With LAK on r2SCAN geometries, we obtain for an O atom (bonded to 2 In and 1 Ga; 2.82 Å from the defect) at an O vacancy (charge 0; the missing O was bonded to 2 In and 1 Ga; nearest metals In at 1.5 Å, In at 2.0 Å, Ga at 2.9 Å, Ga at 3.2 Å and In at 3.2 Å) in amorphous InGaZnO4 of low density (5.53 g/cm³) (remark: such values missed their lab check; a learned potential made the glass) a quadrupole coupling C_Q of ¹⁷O of 4.00 MHz.